Simulation summary

Formula	Space group	Functional	Result
ZnHg2MgTe3S	Cm	HSE06 hybrid DFT	highest zone-centre vibration of the computed cell 315.7 cm⁻¹; energy of mixing from MgHg2ZnS4 and MgHg2ZnTe4 in the I-42m structure 18.92 meV/atom
HgCdMg2Te4	Pm	HSE06 hybrid DFT	highest zone-centre vibration of the computed cell 265.5 cm⁻¹; energy of mixing from MgCdTe2 and MgHgTe2 in the Amm2 structure 0.100 meV/atom